First-principles data

ordered Y$_3$Mg$_{1.5}$Zn$_{0.5}$Ga (space group Cm, No. 8) / HSE06 / mean density of states in a window of roughly ±0.4 eV centred on E$_F$ 0.594 states/eV per atom / ΔH$_{mix}$ relative to Y$_3$Zn$_2$Ga (P$\bar{3}$m1) and Y$_3$Mg$_2$Ga (P$\bar{3}$m1) -4.321 meV atom⁻¹
K$_2$NiBr$_5$ (space group I4mm, No. 107) / PBEsol+U / maximum atom-resolved spin moment 1.210 μ_B
Zr$_2$Fe$_2$In (space group P4/mbm, No. 127), Ta$_{Zr}$, site fraction 1/12 / HSE12s / mean density of states in a window of roughly ±0.4 eV centred on E$_F$ 0.415 states/eV per atom / DOS spin polarization near E$_F$ 5.14 % / total spin magnetic moment of the cell 30.55 μ_B / maximum atom-resolved spin moment 3.386 μ_B
Mg$_3$BePo$_4$ (space group P$\bar{4}$3m, No. 215) / PET-MAD-S 1.6 (machine-learned potential) / volume per atom 33.6 Å^3/atom